{"compound": "RhScSb", "space_group": "F-43m", "method": "PBEsol with spin–orbit coupling", "electron phonon coupling lambda": 0.43, "three lowest branches share of lambda [%]": 35, "superconducting temperature [K]": 0.52, "superconducting temperature anisotropic [K]": 0.54, "superconducting temperature by McMillan's formula [K]": 0.60, "superconducting temperature by Allen and Dynes formula [K]": 0.61}
{"compound": "CdAs2O6 (cadmium metaarsenate)", "space_group": "P-31m", "method": "r²SCAN", "highest phonon frequency [cm-1]": 777, "highest longitudinal phonon frequency at gamma [cm-1]": 773, "mean phonon frequency [cm-1]": 428, "Debye temperature of the mean phonon frequency [K]": 820, "widest phonon gap [cm-1]": 18, "zero point energy [meV/atom]": 79.5}
{"compound": "BaH2TeO2F4", "space_group": "Pmn2_1", "system": "n-type carriers", "method": "HSE06 with spin–orbit coupling", "remark": "The electrons are so heavy that they may hop rather than move in bands, which the calculation assumes", "highest power factor over relaxation time (300 K) [×10¹⁰ W/(m K² s)]": 15, "highest power factor over relaxation time (600 K) [×10¹⁰ W/(m K² s)]": 20, "highest power factor over relaxation time (900 K) [×10¹⁰ W/(m K² s)]": 20}
{"compound": "SnAg2BaSe2S2", "space_group": "C2", "system": "n-type carriers", "method": "r2SCAN with spin–orbit coupling", "remark": "The undoped crystal's own electrons and holes change the coefficient by 10 μV/K or more up to 10¹⁸ per cm³ at 900 K, and the second set's often at heavier doping and lower temperature too. Those values hang on the gap, and on giving electrons and holes the same relaxation time. r2SCAN usually makes a gap too narrow. HSE06 gives these bands a gap of 1.14 eV", "Seebeck coefficient at 900 K (doping 1e+18 per cm³) [μV/K]": -293, "Seebeck coefficient at 900 K (doping 1e+19 per cm³) [μV/K]": -304, "Seebeck coefficient at 900 K (doping 1e+20 per cm³) [μV/K]": -145, "Seebeck coefficient at 900 K (doping 1e+21 per cm³) [μV/K]": -73}